Calculated properties

NiAgCu5 (space group R3m), (11-20) surface, 5.2 Å film
functional: DFT (r2SCAN)
⟨d_NN⟩: 2.440 Å
vertical distance between the film's topmost and bottommost nuclei: 4.464 Å
smallest interatomic separation: 2.344 Å

SrAl₂TiO₆ (space group C2/c), (001) surface, d_slab = 8.3 Å
functional: DFT-PBEsol
⟨d_NN⟩: 1.861 Å
vertical distance between the film's topmost and bottommost nuclei: 7.093 Å
smallest interatomic separation: 1.741 Å

Co₃Ag (space group P6̄m2), (112̄0) surface, d_slab = 5.2 Å
functional: DFT-PBEsol
⟨d_NN⟩: 2.387 Å
vertical distance between the film's topmost and bottommost nuclei: 4.412 Å
smallest interatomic separation: 2.304 Å

Y2Ni2Ga (space group Immm), (100) surface, 4.1 Å film
functional: DFT (r2SCAN)
⟨d_NN⟩: 2.488 Å
vertical distance between the film's topmost and bottommost nuclei: 2.584 Å
smallest interatomic separation: 2.272 Å

LaIr₄Ge₆ (space group I4̄2m), (001) surface, d_slab = 4.5 Å
functional: DFT (r2SCAN)
⟨d_NN⟩: 2.549 Å
vertical distance between the film's topmost and bottommost nuclei: 3.807 Å
smallest interatomic separation: 2.500 Å

GeSiC (space group I4̄m2), (100) surface, d_slab = 10.0 Å
functional: DFT (r2SCAN)
⟨d_NN⟩: 1.979 Å
vertical distance between the film's topmost and bottommost nuclei: 9.621 Å
smallest interatomic separation: 1.828 Å

TaB₂ (space group I4₁/amd), (100) surface, d_slab = 9.5 Å
functional: DFT (r2SCAN)
⟨d_NN⟩: 1.974 Å
vertical distance between the film's topmost and bottommost nuclei: 8.058 Å
smallest interatomic separation: 1.758 Å

CeCoC₂ (space group Cc), (010) surface, d_slab = 7.8 Å
functional: DFT (r2SCAN)
⟨d_NN⟩: 1.795 Å
vertical distance between the film's topmost and bottommost nuclei: 6.439 Å
smallest interatomic separation: 1.351 Å

Mg4SeTe3 (space group R3m), (11-20) surface, 6.7 Å film
functional: hybrid DFT (HSE06)
⟨d_NN⟩: 2.656 Å
vertical distance between the film's topmost and bottommost nuclei: 4.932 Å
smallest interatomic separation: 2.489 Å

KAgInCl₆ (space group C2), (100) surface, d_slab = 13.8 Å
functional: DFT (r2SCAN)
⟨d_NN⟩: 2.515 Å
vertical distance between the film's topmost and bottommost nuclei: 13.93 Å
smallest interatomic separation: 2.347 Å

CoNiInSb (space group P2₁), (100) surface, d_slab = 4.9 Å
functional: DFT (r2SCAN)
⟨d_NN⟩: 2.460 Å
vertical distance between the film's topmost and bottommost nuclei: 4.361 Å
smallest interatomic separation: 2.343 Å

MgBi₂Te₄ (space group R3̄m), two-dimensional structure, 1L nanosheet
functional: HSE06+D3
⟨d_NN⟩: 2.999 Å
height difference Δz between the highest and lowest atoms: 10.82 Å
unit-cell parameter a: 4.324 Å

SnO2 (space group Fd-3m), (001) surface, 8.9 Å film
functional: DFT (r2SCAN)
⟨d_NN⟩: 2.071 Å
vertical distance between the film's topmost and bottommost nuclei: 7.123 Å
smallest interatomic separation: 2.012 Å

Mg₂Zn₂Al (space group P4/mbm), (100) surface, d_slab = 9.9 Å
functional: DFT (r2SCAN)
⟨d_NN⟩: 2.595 Å
vertical distance between the film's topmost and bottommost nuclei: 8.293 Å
smallest interatomic separation: 2.483 Å

BaPtZn (space group P-6m2), (11-20) surface, 17.5 Å film
functional: DFT (r2SCAN)
⟨d_NN⟩: 2.777 Å
vertical distance between the film's topmost and bottommost nuclei: 15.52 Å
smallest interatomic separation: 2.455 Å

Ga5NP4 (space group Imm2), (100) surface, 3.7 Å film
functional: DFT (r2SCAN)
⟨d_NN⟩: 2.113 Å
vertical distance between the film's topmost and bottommost nuclei: 3.056 Å
smallest interatomic separation: 1.848 Å

1T-NbTe₂, two-dimensional structure, 1L nanosheet
functional: r2SCAN+D3(BJ)
⟨d_NN⟩: 2.801 Å
height difference Δz between the highest and lowest atoms: 3.658 Å
unit-cell parameter a: 3.676 Å

NbReS₂Te₂ (space group Imm2), (110) surface, d_slab = 10.2 Å
functional: DFT-PBEsol
⟨d_NN⟩: 2.465 Å
vertical distance between the film's topmost and bottommost nuclei: 9.366 Å
smallest interatomic separation: 2.297 Å

Mo₂C (space group P3̄1m), (101̄0) surface, d_slab = 4.5 Å
functional: DFT (r2SCAN)
⟨d_NN⟩: 2.060 Å
vertical distance between the film's topmost and bottommost nuclei: 3.028 Å
smallest interatomic separation: 2.026 Å

PdSeI₂ (space group P1̄), (010) surface, d_slab = 12.7 Å
functional: DFT-PBEsol
⟨d_NN⟩: 2.549 Å
vertical distance between the film's topmost and bottommost nuclei: 11.96 Å
smallest interatomic separation: 2.403 Å

VMnRuCo (space group F4̄3m), (110) surface, d_slab = 4.1 Å
functional: DFT (r2SCAN)
remark: doubtful
⟨d_NN⟩: 2.447 Å
vertical distance between the film's topmost and bottommost nuclei: 2.828 Å
smallest interatomic separation: 2.378 Å

LaTlSeTe (space group R3m), (112̄0) surface, d_slab = 11.2 Å
functional: hybrid DFT (HSE06)
⟨d_NN⟩: 3.036 Å
vertical distance between the film's topmost and bottommost nuclei: 9.279 Å
smallest interatomic separation: 2.810 Å

Nb₂C (space group P3̄m1), (112̄0) surface, d_slab = 6.2 Å
functional: DFT (r2SCAN)
⟨d_NN⟩: 2.107 Å
vertical distance between the film's topmost and bottommost nuclei: 4.554 Å
smallest interatomic separation: 2.072 Å

Ba₂SnBi₂ (space group Immm), (010) surface, d_slab = 11.1 Å
functional: DFT (r2SCAN)
⟨d_NN⟩: 3.274 Å
vertical distance between the film's topmost and bottommost nuclei: 10.52 Å
smallest interatomic separation: 3.025 Å

CdZn₄Se₄Te (space group R3m), (112̄0) surface, d_slab = 8.2 Å
functional: hybrid DFT (HSE06)
⟨d_NN⟩: 2.464 Å
vertical distance between the film's topmost and bottommost nuclei: 7.635 Å
smallest interatomic separation: 2.402 Å

PtAg₂ (space group P2/m), (100) surface, d_slab = 13.9 Å
functional: DFT (r2SCAN)
⟨d_NN⟩: 2.787 Å
vertical distance between the film's topmost and bottommost nuclei: 11.97 Å
smallest interatomic separation: 2.707 Å

SrMg3La2 (space group P4/mmm), (110) surface, 11.3 Å film
functional: DFT (r2SCAN)
⟨d_NN⟩: 3.379 Å
vertical distance between the film's topmost and bottommost nuclei: 9.193 Å
smallest interatomic separation: 3.303 Å

BaO₆Br₂ (space group C2/c), (010) surface, d_slab = 8.1 Å
functional: DFT (r2SCAN)
⟨d_NN⟩: 1.774 Å
vertical distance between the film's topmost and bottommost nuclei: 6.655 Å
smallest interatomic separation: 1.625 Å

Au₄GaSnSb₂ (space group I4/mmm), (100) surface, d_slab = 8.4 Å
functional: DFT (r2SCAN)
⟨d_NN⟩: 2.726 Å
vertical distance between the film's topmost and bottommost nuclei: 5.806 Å
smallest interatomic separation: 2.639 Å

Sr₅Ca (space group Pmmn), (010) surface, d_slab = 6.2 Å
functional: DFT (r2SCAN)
⟨d_NN⟩: 4.091 Å
vertical distance between the film's topmost and bottommost nuclei: 4.052 Å
smallest interatomic separation: 4.052 Å

Fe₁₀Si, (100) surface slab, thickness ~10 Å, Ni replacing the outermost Fe atoms
functional: DFT-PBEsol
⟨d_NN⟩: 2.369 Å
height difference Δz between the highest and lowest atoms: 9.258 Å
minimum distance d_min from a substitution site to any atom in the rest of the slab: 2.292 Å

In₄Sn₅ (space group C2/m), (010) surface, d_slab = 9.6 Å
functional: DFT (r2SCAN)
⟨d_NN⟩: 3.134 Å
vertical distance between the film's topmost and bottommost nuclei: 7.469 Å
smallest interatomic separation: 3.073 Å